Computed values

crystal, space group, system, method, result
Au2As, Fm-3m, -, HSE12, DOS near EF (about ±0.2 eV) 0.298 states/eV per atom; mean magnitude of the group velocity on the Fermi surface 9.538 10⁵ m/s
Zr2RuHg, P4/mmm, on the lattice of Zr2RuZn, r²SCAN, mean nearest-neighbour (NN) spacing 2.815 Å; mean bond length between the Hg site and its 8 nearest neighbours 2.933 Å